Computed values

We ran r2SCAN meta-GGA on Te on Si's site next to interstitial C in diamond cubic Si in Fd-3m (charge +2, C1 symmetry, local vibrational mode: the 2nd highest of 5) and found that its mode frequency (harmonic) is 710 1/cm, its vibrational wavenumber in the harmonic approximation using a cell with 64 sites and a single k point is 716 1/cm and its harmonic frequency with ¹³C substituted for ¹²C at the defect C atom is 691 1/cm.
We ran rev-vdW-DF2 on the band of the antisymmetric Si-O stretch of O bonded to two Si (one mode per cell) at the reacting site after the step O-H* + Si(nPr)Cl3 → O-SiCl3* + C3H8 on α-cristobalite SiO2(101) with 4.9 single silanols per nm² (1.6 nm² cell) (remark: such values missed their lab check in r2SCAN+rVV10; the product may have lower forms) and found that its harmonic normal-mode frequency is 1080 1/cm.